compound  system  theory  remark  C 1s binding energy (referenced to the vacuum level of the adsorbate-free surface, calibrated to one measured line) [eV]
(-111) face of monoclinic-phase HfO2 hydroxylated to 2.3 terminal and 2.3 bridging OH nm⁻² with 2.3 coadsorbed H2O nm⁻²  C atom (in C8H25N4Sn; bonded to 3 H and N; C-N 1.47 Å; one of 2 alike) of reacted Sn(NMe2)4 (turned into C8H25N4Sn (with H from the slab, on Hf and O)), adsorbate coverage of 0.76 per nm²  PBEsol ΔSCF on r²SCAN+rVV10 geometries  its lab check passed, but had no case like this; other products may be lower  290.72